| Formula | Case | Method | Remark | Result |
|---|---|---|---|---|
| V(001)/P4mm-PbZr0.5Ti0.5O3(001)/V(001) junction in short circuit | 17 cation planes thick, ending in (Zr,Ti)O2, ordered alloy, bcc V strained to fit the film, abrupt single-domain model | spin-polarized r²SCAN+rVV10 on geometries relaxed without spin | the same calculation in HSE06 missed its lab check; the electrode is strained by up to 5.3%; carriers spilled into the film in r2SCAN+rVV10, so barriers and fields reflect a pinned band edge, not the interface; electrons in the film probably pin an interface's barrier | electron barrier height for polarization directed away from the interface 0.10 eV; electron Schottky barrier height with polarization pointing toward the interface -0.17 eV; depth of the valence-band maximum below the electrode Fermi level (P away from the interface) 2.70 eV; Schottky barrier for holes ΦBp (P toward the contact) 2.96 eV |
| (0001)-oriented wurtzite-type AlN between Ru(0001) electrodes at zero bias | 8 cation planes thick, hcp Ru strained to fit the film, abrupt single-domain model, with 1/3 N added for each outermost cation at its top interface, polarized away from the top interface | PBEsol with a finer k-mesh on r²SCAN+rVV10 geometries | the same calculation in HSE06 missed its lab check | electron barrier height for polarization directed away from the interface 2.03 eV; electron Schottky barrier height with polarization pointing toward the interface 2.68 eV; depth of the valence-band maximum below the electrode Fermi level (P away from the interface) 2.22 eV; Schottky barrier for holes ΦBp (P toward the contact) 1.56 eV |
| TiB2(0001)/w-Ga0.67Sc0.33N(0001)/TiB2(0001) junction in short circuit with Ti termination of both electrodes | film 8 cation planes thick, ordered alloy with zigzag chains of the rarer cation, AlB2-type TiB2 electrodes strained to fit it, single polarization domain | LDA on r²SCAN+rVV10 geometries | the same calculation in HSE06 missed its lab check; the electrode is strained by up to 5.3%; an interface reacted; rough, as the potential in the film isn't linear | electron barrier height for polarization directed away from the interface 0.71 eV; electron Schottky barrier height with polarization pointing toward the interface 1.06 eV; depth of the valence-band maximum below the electrode Fermi level (P away from the interface) 2.33 eV; Schottky barrier for holes ΦBp (P toward the contact) 1.99 eV |
| ferroelectric o-phase (Pca21) Hf0.5Zr0.5O2 (001) layer between two grounded W (110) contacts | 8 cation planes, ordered alloy, bcc W strained to fit the film, single-domain abrupt model, P vs cubic fluorite, top-interface electrode layer of Nb instead of W, P↑ toward the top | PBEsol on r²SCAN+rVV10 geometries | the same calculation in HSE06 missed its lab check | electron barrier height for polarization directed away from the interface 1.21 eV; electron Schottky barrier height with polarization pointing toward the interface 1.01 eV; depth of the valence-band maximum below the electrode Fermi level (P away from the interface) 2.84 eV; Schottky barrier for holes ΦBp (P toward the contact) 3.04 eV |
| wurtzite-type Zn0.67Mg0.33O(0001) capacitor with V-terminated VN(111) electrodes at zero bias | 8 cation monolayers, zigzag-chain minority-cation order, rs-VN epitaxially strained to the film, single-domain state | LDA on r²SCAN+rVV10 geometries | the same calculation in HSE06 missed its lab check; an electrode reconstructed; an interface reacted; carriers spilled into the film in r2SCAN+rVV10, so barriers and fields reflect a pinned band edge, not the interface | electron barrier height for polarization directed away from the interface -1.20 eV; electron Schottky barrier height with polarization pointing toward the interface 0.11 eV; depth of the valence-band maximum below the electrode Fermi level (P away from the interface) 2.83 eV; Schottky barrier for holes ΦBp (P toward the contact) 1.52 eV |
| a shorted capacitor of polar (Pca21) Hf0.5Zr0.5O2 (111) between Rh(111) electrodes | 10 cation planes thick, ordered alloy, fcc Rh strained to fit the film, abrupt single-domain model, polarization counted from cubic fluorite | LDA on r²SCAN+rVV10 geometries | the same calculation in HSE06 missed its lab check | electron barrier height for polarization directed away from the interface 1.76 eV; electron Schottky barrier height with polarization pointing toward the interface 1.84 eV; depth of the valence-band maximum below the electrode Fermi level (P away from the interface) 2.22 eV; Schottky barrier for holes ΦBp (P toward the contact) 2.13 eV |
| metal-ferroelectric-metal stack of (111)-oriented Pca2_1 Hf0.5Zr0.5O2 and Pt(111) electrodes at zero bias | 6 cation planes thick, ordered alloy, fcc Pt strained to fit the film, abrupt single-domain model, polarization counted from cubic fluorite, with Nb in place of all the outermost cations and 1/2 O added for each outermost cation at its top interface, polarized toward the top interface | PBEsol on r²SCAN+rVV10 geometries | the same calculation in HSE06 missed its lab check; an electrode reconstructed; rough, as the potential in the film isn't linear; the film became distorted at an interface | electron barrier height for polarization directed away from the interface 2.17 eV; electron Schottky barrier height with polarization pointing toward the interface 1.69 eV; depth of the valence-band maximum below the electrode Fermi level (P away from the interface) 1.90 eV; Schottky barrier for holes ΦBp (P toward the contact) 2.37 eV |
| ferroelectric o-phase (Pca21) ZrO2 (001) layer between two grounded W (110) contacts | 8 cation planes thick, bcc W strained to fit the film, abrupt single-domain model, polarization counted from cubic fluorite, with 1 O added for each outermost cation at its top interface, polarized away from the top interface | HSE06 band edges on the r²SCAN+rVV10 line-up | this method missed its lab check | electron barrier height for polarization directed away from the interface 2.34 eV; electron Schottky barrier height with polarization pointing toward the interface 2.36 eV; depth of the valence-band maximum below the electrode Fermi level (P away from the interface) 3.21 eV; Schottky barrier for holes ΦBp (P toward the contact) 3.19 eV |
| Au(001)/PbTiO3(001)/SrRuO3(001) capacitor, listed top to bottom, with SrO-ended SrRuO3 and tetragonal P4mm PbTiO3, in short circuit | 17 cation planes terminated by TiO2, cubic perovskite SrRuO3 and fcc Au electrodes strained to the film, abrupt, single domain, P pointing away from the top electrode after spontaneous back-switching from the opposite direction | TASK on r²SCAN+rVV10 geometries | the same calculation in HSE06 missed its lab check; the top electrode is strained by up to 5.7%; sensitive to the k-mesh; carriers spilled into the film in r2SCAN+rVV10, so barriers and fields reflect a pinned band edge, not the interface | electron barrier height for polarization directed away from the interface 1.15 eV; electron Schottky barrier height with polarization pointing toward the interface -0.29 eV; depth of the valence-band maximum below the electrode Fermi level (P away from the interface) 1.32 eV; Schottky barrier for holes ΦBp (P toward the contact) 2.77 eV |
| Pt(001)/P4mm-BaTiO3(001)/Pt(001) junction in short circuit | 17 cation planes, BaO-terminated, fcc Pt strained to the film, abrupt single-domain model, Pb in place of all the outermost cations at the top interface, polarized away from the top interface | TASK on r²SCAN+rVV10 geometries | the same calculation in HSE06 missed its lab check | electron barrier height for polarization directed away from the interface 1.04 eV; electron Schottky barrier height with polarization pointing toward the interface 1.37 eV; depth of the valence-band maximum below the electrode Fermi level (P away from the interface) 1.59 eV; Schottky barrier for holes ΦBp (P toward the contact) 1.26 eV |
| orthorhombic (Pca2_1) Hf0.5Zr0.5O2(001) ferroelectric capacitor with Ti-terminated TiN(111) electrodes at zero bias | 8 cation planes thick, ordered alloy, at +1% biaxial strain, rock-salt TiN strained to fit the film, abrupt single-domain model, polarization counted from cubic fluorite | TASK on r²SCAN+rVV10 geometries | the same calculation in HSE06 missed its lab check | electron barrier height for polarization directed away from the interface 1.02 eV; electron Schottky barrier height with polarization pointing toward the interface 0.80 eV; depth of the valence-band maximum below the electrode Fermi level (P away from the interface) 4.33 eV; Schottky barrier for holes ΦBp (P toward the contact) 4.54 eV |
| wurtzite-type ZnO(0001) capacitor with Ta-terminated TaC(111) electrodes at zero bias | slab spanning 8 cation planes, NaCl-structure TaC constrained to the film's in-plane lattice, one domain | PBEsol with a finer k-mesh on r²SCAN+rVV10 geometries | the same calculation in HSE06 missed its lab check; an interface reacted; sensitive to the k-mesh; carriers spilled into the film in r2SCAN+rVV10, so barriers and fields reflect a pinned band edge, not the interface | electron barrier height for polarization directed away from the interface -1.16 eV; electron Schottky barrier height with polarization pointing toward the interface -0.22 eV; depth of the valence-band maximum below the electrode Fermi level (P away from the interface) 1.86 eV; Schottky barrier for holes ΦBp (P toward the contact) 0.92 eV |
| a shorted capacitor of monoclinic (P21/c) HfO2 (001) between Ru(0001) electrodes | 8 cation planes thick, clamped to the polar phase's lattice, twofold axis a along the polar phase's long axis, hcp Ru strained to fit the film, abrupt single-domain model | r²SCAN+rVV10 | the same calculation in HSE06 missed its lab check; the electrode is strained by up to 6.4% | average electron Schottky barrier of the top and bottom interfaces 1.46 eV; mean Schottky barrier for holes at the two interfaces 3.17 eV |
| wurtzite Al0.67Sc0.33N(0001) film sandwiched between two Mo(110) electrodes under short-circuit boundary conditions | 8 cation planes thick, ordered alloy with zigzag chains of the rarer cation, bcc Mo strained to fit the film, abrupt single-domain model, with Al in place of all the outermost cations at its top interface, polarized toward the top interface | PBEsol on r²SCAN+rVV10 geometries | the same calculation in HSE06 missed its lab check | electron barrier height for polarization directed away from the interface 0.70 eV; electron Schottky barrier height with polarization pointing toward the interface 1.08 eV; depth of the valence-band maximum below the electrode Fermi level (P away from the interface) 2.08 eV; Schottky barrier for holes ΦBp (P toward the contact) 1.70 eV |
| a shorted capacitor of polar (Pca21) ZrO2 (001) between Mo(110) electrodes | 8 cation planes thick, bcc Mo strained to fit the film, abrupt single-domain model, polarization counted from cubic fluorite, with 1 O removed for each outermost cation at its top interface, polarized toward the top interface | PBEsol with a finer k-mesh on r²SCAN+rVV10 geometries | the same calculation in HSE06 missed its lab check | electron barrier height for polarization directed away from the interface 1.09 eV; electron Schottky barrier height with polarization pointing toward the interface 0.36 eV; depth of the valence-band maximum below the electrode Fermi level (P away from the interface) 2.76 eV; Schottky barrier for holes ΦBp (P toward the contact) 3.49 eV |
| wurtzite-type Zn0.67Mg0.33O(0001) capacitor with N-terminated ZrN(111) electrodes at zero bias | tFE = 8 cation layers, ordered alloy (minority-cation zigzag chains), B1-ZrN strained to match the FE, single domain, abrupt electrode/FE interfaces | PBEsol on r²SCAN+rVV10 geometries | the same calculation in HSE06 missed its lab check; an electrode reconstructed; a band edge is near the Fermi level in r2SCAN+rVV10, so carriers may spill into the film | electron barrier height for polarization directed away from the interface 0.54 eV; electron Schottky barrier height with polarization pointing toward the interface -0.03 eV; depth of the valence-band maximum below the electrode Fermi level (P away from the interface) 1.10 eV; Schottky barrier for holes ΦBp (P toward the contact) 1.66 eV |
| Pt(001)/BaTiO3(001)/SrRuO3(001) capacitor, listed top to bottom, with SrO-ended SrRuO3 and tetragonal P4mm BaTiO3, in short circuit | 17 cation planes terminated by TiO2, cubic perovskite SrRuO3 and fcc Pt electrodes strained to the film, abrupt, single domain, P pointing away from the top electrode after spontaneous back-switching from the opposite direction | HSE06 band edges on the r²SCAN+rVV10 line-up | this method missed its lab check; sensitive to spin; a band edge is near the Fermi level in r2SCAN+rVV10, so carriers may spill into the film | electron barrier height for polarization directed away from the interface 0.78 eV; electron Schottky barrier height with polarization pointing toward the interface 0.60 eV; depth of the valence-band maximum below the electrode Fermi level (P away from the interface) 2.55 eV; Schottky barrier for holes ΦBp (P toward the contact) 2.73 eV |
| ferroelectric o-phase (Pca21) Hf0.5Zr0.5O2 (111) layer between two grounded Ru (0001) contacts | 6 cation planes, ordered alloy, hcp Ru strained to fit the film, single-domain abrupt model, P vs cubic fluorite, top-interface electrode layer of Ta instead of Ru, P↑ toward the top | r²SCAN+rVV10 | the same calculation in HSE06 missed its lab check; the film became distorted at an interface | electron barrier height for polarization directed away from the interface 1.74 eV; electron Schottky barrier height with polarization pointing toward the interface 1.20 eV; depth of the valence-band maximum below the electrode Fermi level (P away from the interface) 2.84 eV; Schottky barrier for holes ΦBp (P toward the contact) 3.38 eV |
| a shorted capacitor of polar (Pca21) Hf0.5Zr0.5O2 (001) between NiO2-ended LaNiO3(001) electrodes | 8 cation planes thick, ordered alloy, cubic perovskite LaNiO3 strained to fit the film, abrupt single-domain model, polarization counted from cubic fluorite | HSE06 band edges on the r²SCAN+rVV10 line-up | this method missed its lab check; the electrode is strained by up to 6.2%; an electrode reconstructed; a band edge is near the Fermi level in r2SCAN+rVV10, so carriers may spill into the film | electron barrier height for polarization directed away from the interface 4.94 eV; electron Schottky barrier height with polarization pointing toward the interface 4.76 eV; depth of the valence-band maximum below the electrode Fermi level (P away from the interface) 0.83 eV; Schottky barrier for holes ΦBp (P toward the contact) 1.00 eV |
| ferroelectric o-phase (Pca21) Hf0.5Zr0.5O2 (001) layer between two grounded Mo (110) contacts | abrupt single-domain model, ordered alloy of 8 cation layers, bcc Mo coherently strained to the film, cubic fluorite as the polarization reference, full Sc substitution of the terminal cations and 1/2 O vacancies per terminal cation at the top interface, polarized downward | PBEsol on r²SCAN+rVV10 geometries | the same calculation in HSE06 missed its lab check | electron barrier height for polarization directed away from the interface 2.25 eV; electron Schottky barrier height with polarization pointing toward the interface 1.27 eV; depth of the valence-band maximum below the electrode Fermi level (P away from the interface) 1.77 eV; Schottky barrier for holes ΦBp (P toward the contact) 2.75 eV |
| ferroelectric o-phase (Pca21) HfO2 (001) layer between two grounded W (110) contacts | 8 cation planes thick, bcc W strained to fit the film, abrupt single-domain model, polarization counted from cubic fluorite, with 1/2 N added for each outermost cation at its top interface, polarized toward the top interface | RPBE on r²SCAN+rVV10 geometries | the same calculation in HSE06 missed its lab check | electron barrier height for polarization directed away from the interface 1.65 eV; electron Schottky barrier height with polarization pointing toward the interface 1.84 eV; depth of the valence-band maximum below the electrode Fermi level (P away from the interface) 2.92 eV; Schottky barrier for holes ΦBp (P toward the contact) 2.73 eV |
| (0001)-oriented wurtzite-type Ga0.67Sc0.33N between Hf(0001) electrodes at zero bias | thickness: 8 cation planes, alloy ordering: zigzag chains of the minority cation, electrodes: hcp Hf strained to the film, domain state: single | spin-polarized r²SCAN+rVV10 on geometries relaxed without spin | the same calculation in HSE06 missed its lab check; an interface reacted; rough, as the potential in the film isn't linear | electron barrier height for polarization directed away from the interface 0.83 eV; electron Schottky barrier height with polarization pointing toward the interface 1.31 eV; depth of the valence-band maximum below the electrode Fermi level (P away from the interface) 2.59 eV; Schottky barrier for holes ΦBp (P toward the contact) 2.11 eV |
| a shorted capacitor of polar (Pca21) Hf0.5Zr0.5O2 (001) between RuAl(110) electrodes | 8 cation planes thick, ordered alloy, CsCl-type RuAl strained to fit the film, abrupt single-domain model, polarization counted from cubic fluorite, with 1/2 O removed and 1/2 F added for each outermost cation at its top interface, polarized away from the top interface | spin-polarized r²SCAN+rVV10 on geometries relaxed without spin | the same calculation in HSE06 missed its lab check | electron barrier height for polarization directed away from the interface 1.53 eV; electron Schottky barrier height with polarization pointing toward the interface 1.69 eV; depth of the valence-band maximum below the electrode Fermi level (P away from the interface) 3.09 eV; Schottky barrier for holes ΦBp (P toward the contact) 2.92 eV |
| orthorhombic (Pca2_1) Hf0.5Zr0.5O2(001) ferroelectric capacitor with O-terminated IrO2(100) electrodes at zero bias | 8 cation planes thick, ordered alloy, rutile IrO2 strained to fit the film, abrupt single-domain model, polarization counted from cubic fluorite, with 1/2 O removed and 1/2 F added for each outermost cation at its top interface, polarized away from the top interface | RPBE on r²SCAN+rVV10 geometries | the same calculation in HSE06 missed its lab check | electron barrier height for polarization directed away from the interface 2.46 eV; electron Schottky barrier height with polarization pointing toward the interface 1.34 eV; depth of the valence-band maximum below the electrode Fermi level (P away from the interface) 1.67 eV; Schottky barrier for holes ΦBp (P toward the contact) 2.79 eV |